Simulation summary

According to r2SCAN ΔSCF on r2SCAN+rVV10 geometries, a surface Al atom (bonded to 3 O; level with the surface's top heavy atom; one of 7 alike) of clean α-Al2O3(0001) surface has a core-level Al 2p3/2 binding-energy shift (relative to the substrate's own line) of 0.35 eV, an initial-state part of the Al 2p3/2 shift (relative to the substrate's own line) of -0.15 eV and a final-state (screening) part of the Al 2p3/2 shift (relative to the substrate's own line) of 0.50 eV.